Computed values

Within SG4, the (11$\bar{2}$0) surface of Ba$_{6}$NiCu [P$\bar{3}$1c] (t$_{film}$ = 7.6 Å) is found to have a work function of 2.19 eV.